First-principles data

Within PBE+D3(BJ), the (10-10) face of wurtzite magnesium selenide (P63mc) (18.3 Å thick) is found to have an ionization energy of 6.20 eV.
Within WC, Sb substituting for Sn in SnGe9Si2 (P3m1) (1 in 4) (remark: doubtful: it includes the strain energy of another functional's geometry) is found to have a substitution energy of 0.42 eV.
GeHfO8TiZr (P2) was studied in DFT (PBEsol), where its density equals 5.753 g/cm³, its mean distance to the nearest neighbour equals 1.928 Å, its lattice constant a equals 5.433 Å, its lattice constant b equals 5.452 Å, its lattice constant c equals 5.715 Å and its β of the conventional cell equals 117.9 °.
In the lab, HgTe (F-43m) shows an electron affinity of 5.5 eV. Within HSEsol, the (110) face of cubic mercuric telluride (F-43m) (11.8 Å thick) is found to have an electron affinity of 4.57 eV.
The (010) face of CLi (Immm) (12.1 Å thick) was studied in DFT (PBEsol), where its ionization energy equals 6.21 eV.
Within DFT-LDA, a chlorine atom occupying a sulfur lattice site (site 2 of 3) in ordered ZnS0.6Se0.4 (Cm) (substituted fraction x = 1/9) (remark: doubtful: it includes the strain energy of another functional's geometry) is found to have a substitution energy of 1.63 eV.
The (111) face of antifluorite lithia (10.5 Å thick) was studied in RPBE, where its ionization energy equals 3.72 eV.
The (11-20) face of MnN2Na2 (P-3m1) (8.9 Å thick) was studied in DFT (r2SCAN), where its density of states within about 0.2 eV of the Fermi level equals 0.279 states/eV per atom, its spin polarisation near the Fermi level equals 32.49 % and its largest spin moment on one atom equals 2.728 μB.
Within DFT (PBEsol), the (110) face of CoFePt2 (Pmmm) (8.7 Å thick) is found to have a density of states within about 0.2 eV of the Fermi level of 0.987 states/eV per atom, a spin polarisation near the Fermi level of -57.54 % and a largest spin moment on one atom of 3.013 μB.
The (0001) face of D019 Mg3Sn (7.7 Å thick) was studied in MACE-MPA-0 (machine-learned potential), where its surface energy equals 0.47 J/m2.
Within PW91, the (100) face of CGe3Si2 (Imm2) (3.6 Å thick) is found to have an ionization energy of 4.93 eV.
Within DFT (PBE), the (010) face of AlAs3GaIn (Imm2) (6.2 Å thick) is found to have an electron affinity of 4.69 eV.
The (111) face of antifluorite potassium sulphide (17.2 Å thick) was studied in DFT-LDA, where its surface energy equals 0.29 J/m2.
Within r2SCAN+rVV10, Au substituting for Ag in Ag (Fm-3m) (1 in 27) (remark: doubtful) is found to have a density of states within about 0.4 eV of the Fermi level of 0.268 states/eV per atom.
Within DFT (PBEsol), GeMg2N4Si (Pc) is found to have a mean distance from Si to its 4 nearest neighbours of 1.762 Å.
The (001) surface of MnWO4 (P2/c) (7.5 Å film) was studied in hybrid DFT (HSE06), where its ionization energy equals 6.63 eV.
The (001) face of Ge2Si4Ta3 (C222) (20.0 Å thick) was studied in DFT-LDA, where its work function equals 4.52 eV.
A neutral native oxygen interstitial in O8Si3Ti (P2/m) (48 atoms/cell) was studied in DFT (PBEsol), where its largest shift of a host atom equals 0.868 Å.
Within DFT (PBE), ordered Cd0.5Zn0.5Sb2 (F222) (remark: doubtful) is found to have a density of states within about 0.2 eV of the Fermi level of 0.051 states/eV per atom.
Within DFT (PBE), a neutral silicon-site vacancy (site 1 of 2) in HfO8Si2Zr (I-4m2) (vs. pure elements, 36 atoms/cell) (remark: doubtful: it includes the strain energy of another functional's geometry) is found to have a formation energy of 14.66 eV.
Within PBE+D3, a sheet of 1T-SnSe2 (P-3m1) (1 layer) is found to have an ionization energy of 6.23 eV.
Cd2Hg2S3Se (Pmm2) was studied in DFT (PBE), where its shear modulus (Hill average) equals 15.56 GPa, its Young's modulus (Hill average) equals 42.26 GPa, its Poisson's ratio (Hill average) equals 0.358, its longitudinal speed of sound in a polycrystal equals 3.408 km/s, its transverse speed of sound in a polycrystal equals 1.602 km/s and its elastic Debye temperature equals 178.0 K.
Within DFT-LDA, the (110) face of chalcopyrite BCuS2 (3.6 Å thick) (remark: doubtful: it includes the strain energy of another functional's geometry) is found to have a surface energy of 0.62 J/m2.
Te5Tl2 (I4/m) was studied in DFT (PBEsol), where its bulk modulus equals 19 GPa.